Calculated properties

| Compound | Case | Functional | Shortest nonbonded distance from adsorbate F to surface Sn [Å] | Largest change in Xe-F bond length on adsorption [Å] |
|---|---|---|---|---|
| XeF2 adsorbed on fluorinated rutile SnO2(110), with 4.7 terminal F and 4.7 bridging F per nm² | coverage 0.78 per nm², intact | r2SCAN+rVV10 | 2.98 | 0.035 |